| Crystal | Space group | Case | Theory | Remark | Result |
|---|---|---|---|---|---|
| amorphous Ga-Zn mixed oxide with a molar Ga-to-Zn ratio of 2:1 | - | Ga atom (with a share of the trapped electrons; neighbours O at 1.89, 1.89 and 1.92 Å; nearest metal Ga at 2.51 Å; 1.46 Å from the defect) at an O vacancy (charge 0; the missing O was bonded to 2 Ga and 1 Zn; nearest metals Ga at 1.5 Å, Ga at 1.6 Å, Zn at 3.3 Å, Ga at 3.3 Å and Ga at 3.5 Å) | HSE06 ΔSCF on r²SCAN geometries | not checked against measurements; a learned potential made the glass | Ga 2p chemical shift in binding energy, referenced to the average of all Ga sites in the defect-free film -0.73 eV |
| SiO2 on GaN(1-100) | - | Ga atom (bonded to 1 H at 1.54 Å and 3 N at 1.97 to 2.01 Å; bonded to the added H; 0.7 Å into the GaN from the interface) at an N vacancy with added 2 H (charge 0; spin moment 1 μB; 0.3 Å into the amorphous SiO2 from the interface) in a stack | r²SCAN ΔSCF on HSE06 geometries | atoms' shifts narrowly missed their lab check; one small model of the interface; the mean of any spin-split line; atoms move off their sites; a lower structure may be missing | Ga 2p core-level shift relative to the same atom in the defect-free structure -0.35 eV |
| β-Ga2O3 | C2/m | Ni on Ga's site, charge +1, on the Ga site with 6 O at 1.94 to 2.07 Å, atom: Ga with 6 O at 1.92 to 2.11 Å, 3.1 Å from the defect | PBEsol ΔSCF on r²SCAN geometries | such values missed their lab check, which had only other elements | gallium 2p core-electron binding energy minus its value at the same site in the defect-free lattice 0.35 eV; Ga 2p core-level binding energy shift relative to the average over Ga sites in the perfect crystal 0.28 eV |
| amorphous In-Ga mixed oxide with a molar In-to-Ga ratio of 2:1 | - | metal with a share of the trapped electrons at an O vacancy (charge 0) | LAK ΔSCF on r²SCAN geometries | not checked against measurements; a learned potential made the glass; some sites may ionize in a larger cell; some sites aren't minima in HSE06; some sites include a lasting rearrangement of the glass | mean Ga 2p core-level binding-energy shift over 16 Ga sites (relative to the Ga mean in the defect-free film) -0.45 eV; Ga 2p BE shift vs. the defect-free film's Ga mean (lowest of 16 Ga sites) -0.89 eV; maximum ΔEB(Ga 2p) over 16 Ga-occupied sites, referenced to the mean for Ga in the defect-free film 0.05 eV; site-to-site variation (1σ) in the Ga 2p core-level shift across the 16 sites where the atom in question is Ga 0.26 eV; average Ga 2p chemical shift for gallium bonded to 3 O (12 sites, relative to the mean gallium binding energy in the defect-free film) -0.45 eV; average Ga 2p chemical shift for gallium bonded to 4 O (4 sites, relative to the mean gallium binding energy in the defect-free film) -0.44 eV |
| amorphous In-Ga mixed oxide with a molar In-to-Ga ratio of 1:5 | - | Ga atom (neighbours O at 1.85, 1.89, 2.00 and 2.04 Å; H at 1.60 Å; nearest metal Ga at 2.92 Å; 1.6 Å from the defect) at an O vacancy with one H 4.1 Å away (charge +1; as H on metal; the missing O was bonded to 3 Ga; the metals nearest to the vacant site are Ga at 2.2 Å, Ga at 2.6 Å, Ga at 2.9 Å, Ga at 3.1 Å and Ga at 3.1 Å) | HSE06 ΔSCF on r²SCAN geometries | not checked against measurements; a learned potential made the glass; without the cell's charged background, about 0.2 eV higher per unit of positive charge | Ga 2p chemical shift in binding energy, referenced to the average of all Ga sites in the defect-free film -0.27 eV |